First-principles data

Crystal & Space group & Theory & GH [GPa] & Hill-averaged Young's modulus [GPa] & νH & Polycrystalline longitudinal elastic wave velocity vl [km/s] & Transverse wave speed cT in a polycrystalline solid [km/s] & Debye temperature from elastic constants [K] \\
\hline
TaW2B4 & Immm & PET-MAD-S 1.6 (machine-learned potential) & 174.1 & 431.7 & 0.240 & 5.964 & 3.489 & 538.0 \\